Calculated properties

Crystal; Symmetry; Case; Theory; Remark; Result
tetragonal sodium hydrosulfide (NaHS); I4/m; under biaxial strain of -1.2% in the (001) plane; r2SCAN meta-GGA; -; mean atomic volume 17.0 Å^3/atom
rhombohedral Ba₂Au₃; R3̄m; -; HSE06 hybrid DFT; -; calculated band-gap energy 0.00 eV
trigonal Y₂ZnAl₃; P3m1; -; r2SCAN meta-GGA; -; mean atomic volume 20.8 Å^3/atom
trigonal Pb₃STe₂; P3̄m1; -; DFT (PBEsol); -; highest Gamma-point phonon wavenumber of the calculated cell 176.8 1/cm
cubic CsCdCl3; Pm-3m; +1.5% biaxial strain in the (001) plane; DFT (PBEsol); -; "ΔE vs. the undeformed cell 2.317 meV per atom; mean in-plane stress (negative in compression) 0.986 GPa"
orthorhombic NbMo; Cmmm; -; r2SCAN meta-GGA; without LO-TO splitting; highest-frequency Γ mode without LO–TO splitting 247 1/cm
tetragonal silicon tetrabromide (SiBr₄); I4̄2m; at a pressure of 4 GPa; HSE06+D3; without LO-TO splitting; highest-frequency Γ mode without LO–TO splitting 495 1/cm
L12 Pt₃In; -; +3.6% strain applied along the [001] axis; DFT-LDA; -; "average DOS within approximately ±0.2 eV of the Fermi level 0.753 states/eV per atom; avg. Fermi velocity vF 3.906 10⁵ m/s; uniaxial stress (tension positive) 5.721 GPa"